DFT results

| compound | space group | case | method | γ_surf [J/m2] |
|---|---|---|---|---|
| tetragonal Fe9Ni2Pt5 | P4/mmm, tetragonal | (110) face | r²SCAN | 2.2 |